r2SCAN run on CoPTe in P2₁3, (0 0 1) slab, 5.8 Å thick film finished: electron affinity = 4.6 eV
PBEsol run on PdTl2Br2Cl4 in I4/mmm, (100) surface, 10.4 Å film finished: electron affinity = 6.1 eV
SCAN+rVV10 run on Ca₂PtO₄ in Pbam, (1 0 0) slab, 14.3 Å thick film finished: electron affinity = 3.8 eV
PBEsol run on ordered BiSbS₀.₅Te₂.₅, neutral tellurium-site vacancy (VTe) (site 3 of 5) in a sheet, 20-atom host supercell (remark: doubtful) finished: electron affinity = 4.4 eV
PBEsol run on ordered In₀.₅Ga₀.₅P₀.₅As₀.₅ in Pmm2, (1 0 0) slab, 10.1 Å thick film finished: electron affinity = 4.3 eV
PBEsol run on CsLuTe₂ in P6₃/mmc, (112̄0) slab, 6.6 Å thick film finished: electron affinity = 2.8 eV
HSE06 run on Cs₂TeCl₄Br₂ in I4/mmm, (1 0 0) slab, 11.3 Å thick film finished: electron affinity = 3.5 eV
LDA run on Bi2AsS2 in C2/m, (010) surface, 8.1 Å film finished: electron affinity = 5.0 eV
r2SCAN run on Cu₂ZnI₄ in I4̄2m, (1 0 1) slab, 21.3 Å thick film finished: electron affinity = 3.1 eV
HISS run on RbSbF3Br in P-1, (010) surface, 13.6 Å film finished: electron affinity = 1.6 eV
r2SCAN run on Ba₂VO₄ in I4/mmm, (0 0 1) slab, 19.9 Å thick film finished: electron affinity = 0.9 eV
PBEsol run on ordered K₀.₅Na₀.₅CuTe in P3̄m1, (112̄0) slab, 6.6 Å thick film finished: electron affinity = 2.8 eV
r2SCAN+SOC run on BaZnSn in P6₃/mmc, (112̄0) slab, 9.3 Å thick film finished: electron affinity = 2.9 eV
HSE06 run on ScBiTe₃, neutral antisite scandium on the bismuth sublattice (ScBi) in a sheet, 35-atom host supercell (remark: doubtful) finished: electron affinity = 4.6 eV
HSE06 run on CdSnGe₂O₆ in C2/c, (0 0 1) slab, 10.5 Å thick film finished: electron affinity = 3.5 eV
r2SCAN run on ordered InP₀.₂As₀.₈ in Imm2, (1 0 0) slab, 6.4 Å thick film finished: electron affinity = 4.4 eV
r2SCAN run on Zr₃Se₄Te₂, sulfur-on-tellurium substitution (STe) in a sheet, 25% S doping finished: electron affinity = 5.0 eV
N12 run on ordered In₀.₆₂₅Ga₀.₃₇₅Te₀.₂₅Se₀.₇₅ in Cm, two-dimensional structure, 2L (remark: doubtful) finished: electron affinity = 4.1 eV
rVV10 run on SnTe in Pnma, sheet, 3 layers finished: electron affinity = 3.8 eV; vs lab value: SnTe (Fm-3m): electron affinity 4.2 eV (8e+20 carriers per cm³, from Al-Al2O3-SnTe junction, tunnelling)
HSE06 run on CsAu2F7 in C2/c, (001) surface, 9.4 Å film finished: electron affinity = 5.1 eV
HSE06 run on orthorhombic strontium stannate in Pnma, (0 0 1) slab, 11.4 Å thick film finished: electron affinity = 4.0 eV
r2SCAN+D3(BJ)-ATM run on CuC₄N₂H₄Cl₂ in C2/m, two-dimensional structure, 3L finished: electron affinity = 4.8 eV
r2SCAN run on WTiO₄ in P2₁2₁2, (1 0 0) slab, 9.3 Å thick film finished: electron affinity = 5.1 eV
HISS run on TeSe₂ in R3̄m, two-dimensional structure, 3L finished: electron affinity = 5.1 eV